We ran B3LYP on Al27AsP26 [F-43m] and found that its formation energy is -0.95 eV per atom.